First-principles data

When SbTeTh in P4/nmm (under biaxial strain of -2% in the (100) plane) is calculated with DFT-PBEsol (remark: doubtful), the density of states within about 0.2 eV of the Fermi level is 0.480 states/eV per atom.
When LiPd<sub>2</sub>Sn in Fm-3m is calculated with DFT-PBE, the density of states within about 0.2 eV of the Fermi level is 0.410 states/eV per atom, the mean Fermi velocity is 8.523 10⁵ m/s, the Drude plasma energy (mean over directions) is 7.231 eV and the resistivity times mean free path, ρλ (mean over directions) is 8.463 10⁻¹⁶ Ω m².
We ran DFT-PBE on Au (gold) (external pressure of 8 GPa) and found that its density of states within about 0.2 eV of the Fermi level is 0.281 states/eV per atom and its mean Fermi velocity is 13.53 10⁵ m/s.
When AgMnAs in P4/nmm is calculated with r²SCAN+rVV10 (remark: doubtful), the density of states within about 0.2 eV of the Fermi level is 0.209 states/eV per atom.